Formula, Space group, Functional, Remark, Formation energy per atom [eV per atom]
AlAu2Ca2, C2/c, PET-OMat-S (machine-learned potential), -, -0.7
In6NSb2PAs2, Cm, MS-PBEl, doubtful: it includes the strain energy of another functional's geometry, 0.0